[PBEsol+DMFT at 600 K, paramagnetic] Li2NiAlO4 (P-1), double counting: following, kelvin: 600: largest persistent on-site moment along one axis in the paramagnetic DMFT solution = 1.0 Bohr magnetons, maximum instantaneous local moment along a single axis (DMFT) = 1.34 Bohr magnetons
[PBEsol+DMFT at 600 K, paramagnetic] LiMnRuBr6 (P312), double counting: following, kelvin: 600: largest persistent on-site moment along one axis in the paramagnetic DMFT solution = 4.8 Bohr magnetons
[PBEsol+DMFT at 600 K, paramagnetic] AgFe3O6 (P63/mcm), double counting: following, kelvin: 600: largest persistent on-site moment along one axis in the paramagnetic DMFT solution = 4.7 Bohr magnetons, maximum instantaneous local moment along a single axis (DMFT) = 4.69 Bohr magnetons
[PBEsol+DMFT at 600 K, paramagnetic] MnVO3 (R-3), double counting: following, kelvin: 600: largest persistent on-site moment along one axis in the paramagnetic DMFT solution = 4.8 Bohr magnetons, maximum instantaneous local moment along a single axis (DMFT) = 4.78 Bohr magnetons
[PBEsol+DMFT at 600 K, paramagnetic] LiMgFeF6 (Pc), double counting: following, kelvin: 600: largest persistent on-site moment along one axis in the paramagnetic DMFT solution = 4.8 Bohr magnetons, maximum instantaneous local moment along a single axis (DMFT) = 4.83 Bohr magnetons
[PBEsol+DMFT at 600 K, paramagnetic] copper sulfate (P4/n), double counting: following, kelvin: 600: largest persistent on-site moment along one axis in the paramagnetic DMFT solution = 0.9 Bohr magnetons, maximum instantaneous local moment along a single axis (DMFT) = 0.94 Bohr magnetons
[PBEsol+DMFT at 600 K with U = 3.8 eV, paramagnetic] Mn2RuBr7 (C2/m), u: 3.8, double counting: following, kelvin: 600: largest persistent on-site moment along one axis in the paramagnetic DMFT solution = 4.8 Bohr magnetons, maximum instantaneous local moment along a single axis (DMFT) = 4.83 Bohr magnetons
[PBEsol+DMFT at 600 K, paramagnetic] La2ZnCoO6 (R-3), double counting: following, kelvin: 600: largest persistent on-site moment along one axis in the paramagnetic DMFT solution = 1.0 Bohr magnetons, maximum instantaneous local moment along a single axis (DMFT) = 1.58 Bohr magnetons
[PBEsol+DMFT at 600 K, paramagnetic] CsLi2FeF6 (Imm2), double counting: following, kelvin: 600: largest persistent on-site moment along one axis in the paramagnetic DMFT solution = 4.8 Bohr magnetons, maximum instantaneous local moment along a single axis (DMFT) = 4.84 Bohr magnetons
[PBEsol+DMFT at 600 K with J = 0.5 eV and a fixed double counting, paramagnetic] Cu2NiSn3S8 (R-3m), j: 0.5, double counting: fixed, kelvin: 600: largest persistent on-site moment along one axis in the paramagnetic DMFT solution = 0.9 Bohr magnetons, maximum instantaneous local moment along a single axis (DMFT) = 1.20 Bohr magnetons
[PBEsol+DMFT at 600 K, paramagnetic] Cs2NbVBr6 (P-3m1), double counting: following, kelvin: 600: largest persistent on-site moment along one axis in the paramagnetic DMFT solution = 2.8 Bohr magnetons, maximum instantaneous local moment along a single axis (DMFT) = 2.95 Bohr magnetons
[PBEsol+DMFT at 600 K, paramagnetic] BeMnSiO4 (I-4), double counting: following, kelvin: 600: largest persistent on-site moment along one axis in the paramagnetic DMFT solution = 4.9 Bohr magnetons, maximum instantaneous local moment along a single axis (DMFT) = 4.88 Bohr magnetons
[PBEsol+DMFT at 600 K with a fixed double counting, paramagnetic] A-site-ordered perovskite LaCu3Fe4O12, double counting: fixed, kelvin: 600: largest persistent on-site moment along one axis in the paramagnetic DMFT solution = 3.4 Bohr magnetons, maximum instantaneous local moment along a single axis (DMFT) = 3.63 Bohr magnetons
[PBEsol+DMFT at 600 K, paramagnetic] cesium chromium trichloride (I4/mcm), double counting: following, kelvin: 600: largest persistent on-site moment along one axis in the paramagnetic DMFT solution = 3.9 Bohr magnetons, maximum instantaneous local moment along a single axis (DMFT) = 4.00 Bohr magnetons
[PBEsol+DMFT at 600 K with U = 12 eV, paramagnetic] CaCuO2 (P4/mmm), u: 12.0, double counting: following, kelvin: 600: largest persistent on-site moment along one axis in the paramagnetic DMFT solution = 0.8 Bohr magnetons, maximum instantaneous local moment along a single axis (DMFT) = 0.94 Bohr magnetons
[PBEsol+DMFT at 600 K, paramagnetic] Sr3YV2O8 (P4mm), double counting: following, kelvin: 600: largest persistent on-site moment along one axis in the paramagnetic DMFT solution = 2.8 Bohr magnetons, maximum instantaneous local moment along a single axis (DMFT) = 2.97 Bohr magnetons
[PBEsol+DMFT at 600 K with a fixed double counting, paramagnetic] NiThTe3 (Cmcm), double counting: fixed, kelvin: 600: largest persistent on-site moment along one axis in the paramagnetic DMFT solution = 0.3 Bohr magnetons, maximum instantaneous local moment along a single axis (DMFT) = 1.02 Bohr magnetons
[PBEsol+DMFT at 600 K, paramagnetic] FeSiF6 (P-1), double counting: following, kelvin: 600: largest persistent on-site moment along one axis in the paramagnetic DMFT solution = 3.9 Bohr magnetons, maximum instantaneous local moment along a single axis (DMFT) = 3.94 Bohr magnetons
[PBEsol+DMFT at 600 K, paramagnetic] BaNi2F6 (Fm-3m), double counting: following, kelvin: 600: largest persistent on-site moment along one axis in the paramagnetic DMFT solution = 1.9 Bohr magnetons, maximum instantaneous local moment along a single axis (DMFT) = 1.95 Bohr magnetons
[PBEsol+DMFT at 600 K with a fixed double counting, paramagnetic] SrLaCuCoO5 (Pmm2), double counting: fixed, kelvin: 600: largest persistent on-site moment along one axis in the paramagnetic DMFT solution = 1.7 Bohr magnetons, maximum instantaneous local moment along a single axis (DMFT) = 2.06 Bohr magnetons
[PBEsol+DMFT at 600 K with a fixed double counting, paramagnetic] pyrite-type nickel disulfide (Pa-3), double counting: fixed, kelvin: 600: largest persistent on-site moment along one axis in the paramagnetic DMFT solution = 0.5 Bohr magnetons, maximum instantaneous local moment along a single axis (DMFT) = 1.14 Bohr magnetons
[PBEsol+DMFT at 600 K with U = 6.2 eV, paramagnetic] ilmenite-type sodium manganese trichloride, u: 6.2, double counting: following, kelvin: 600: largest persistent on-site moment along one axis in the paramagnetic DMFT solution = 4.9 Bohr magnetons, maximum instantaneous local moment along a single axis (DMFT) = 4.88 Bohr magnetons
[PBEsol+DMFT at 600 K, paramagnetic] cupric oxide (P6_222), double counting: following, kelvin: 600: largest persistent on-site moment along one axis in the paramagnetic DMFT solution = 0.8 Bohr magnetons, maximum instantaneous local moment along a single axis (DMFT) = 0.94 Bohr magnetons